DFT results

Q: What does DD-PBE0 on HSE06 geometries give for the Si_C–Va_C complex in 4H-SiC (4H polytype, charge state +1, S = 1/2, both on quasi-cubic C sites, approximately C1 symmetry)?
A: The integrated spin density summed over all C sites is 0.35 electrons and the integrated spin density summed over all Si sites is 0.65 electrons.